Computed values

amorphous In-Ga-Zn oxide (In:Ga:Zn = 1:1:4), O atom (bonded to 2 Ga and 1 Zn at 1.82 to 1.92 Å), defect-free, quenched sample 2
functional: r2SCAN
remark: such values missed their lab check; a learned potential made the glass
C_Q(¹⁷O): 4.64 MHz
electric-field-gradient (EFG) asymmetry η: 0.47

amorphous In-Ga-Zn oxide (In:Ga:Zn = 2:1:1), O atom (bonded to 2 In and 2 Ga at 1.92 to 2.29 Å), defect-free, quenched sample 7
functional: LAK on r2SCAN geometries
remark: such values missed their lab check; a learned potential made the glass
C_Q(¹⁷O): 2.01 MHz

amorphous indium gallium zinc oxide with an atomic ratio of In:Ga:Zn = 4:2:3, O atom (bonded to 2 In and 1 Zn at 1.92 to 2.12 Å), quenched, defect-free, sample ID 6
functional: r2SCAN with semicore states
remark: such values missed their lab check; a learned potential made the glass
C_Q(¹⁷O): 5.37 MHz

amorphous InGaZnO4 quenched at 3 K/ps, O atom (bonded to 1 In, 1 Ga and 2 Zn; 3.04 Å from the defect) at an O vacancy (charge 0; the missing O was bonded to 1 Ga and 2 Zn; nearest metals Ga at 1.4 Å, Zn at 1.8 Å, Zn at 1.9 Å, Ga at 2.9 Å and Ga at 3.0 Å)
functional: LAK on r2SCAN geometries
remark: such values missed their lab check; a learned potential made the glass
C_Q(¹⁷O): -0.70 MHz

amorphous In-Zn mixed oxide with a molar In-to-Zn ratio of 2:1, O atom (neighbours Zn at 1.93 Å (which has 4 O), In at 2.10 Å (5 O), In at 2.11 Å (4 O); 2.45 Å from the defect) at interstitial H (charge -1; as H on metal; nearest metals Zn at 1.7 Å, In at 2.0 Å, Zn at 2.7 Å, In at 2.8 Å and In at 3.2 Å)
functional: LAK on r2SCAN geometries
remark: such values missed their lab check; a learned potential made the glass; usually not the lowest form at this charge
C_Q(¹⁷O): 4.83 MHz
electric-field-gradient (EFG) asymmetry η: 0.52

amorphous indium gallium zinc oxide with an atomic ratio of In:Ga:Zn = 3:1:2, O atom (bonded to 1 In and 2 Zn; to 2 In and 2 Zn without the defect; 2.65 Å from the defect) at an O vacancy (charge +2; the missing O was bonded to 3 In and 1 Zn; nearest metals Zn at 1.9 Å, In at 2.3 Å, In at 2.4 Å, In at 2.6 Å and In at 3.4 Å)
functional: LAK on r2SCAN geometries
remark: such values missed their lab check; a learned potential made the glass; includes a lasting rearrangement of the glass
C_Q(¹⁷O): -3.22 MHz

amorphous In-Zn mixed oxide with a molar In-to-Zn ratio of 1:1, O atom (bonded to 1 In and 3 Zn; 3.08 Å from the defect) at an O vacancy (charge +2; the missing O was bonded to 1 In and 3 Zn; nearest metals Zn at 1.9 Å, In at 2.1 Å, Zn at 2.2 Å, Zn at 3.1 Å and Zn at 3.2 Å)
functional: HSE06 on r2SCAN geometries
remark: such values missed their lab check; a learned potential made the glass; the sign means little, as η is near 1
C_Q(¹⁷O): 1.27 MHz

amorphous In-Ga oxide (In:Ga = 1:1), O atom (bonded to 2 In and 1 Ga at 1.91 to 2.04 Å), defect-free, quenched sample 3
functional: r2SCAN with semicore states
remark: such values missed their lab check; a learned potential made the glass
C_Q(¹⁷O): 3.93 MHz